a Si dangling bond (backed by two N and one O) with Al in place of the Si near the interface of SiO2 on Si3N4 (0.7 Å into the amorphous Si3N4 from interface 2) was studied in HISS (remark: one site in one model; the glass itself may hold the carrier; includes a wider rearrangement of the stack; the same calculation in HSE06 missed its lab check), where its transition level above valence band of amorphous Si3N4 (0/-1) equals 4.33 eV. Within HSE06, hydrogen interstitial close to the amorphous Al2O3/amorphous Si3N4 interface (2.4 Å into the amorphous Si3N4 from interface 2, bonded to 1 N at charge +1, bonded to 1 Si at charge -1) (remark: one site in one model; a metastable level; not converged with the cell's size; this method missed its lab check) is found to have a transition level above valence band of amorphous Si3N4 (0/-1) of 0.56 eV, a transition level below conduction band of amorphous Si3N4 (0/-1) of 3.88 eV, a transition level above valence band of amorphous Al2O3 (0/-1) of 2.69 eV and a transition level below conduction band of amorphous Al2O3 (0/-1) of 2.75 eV.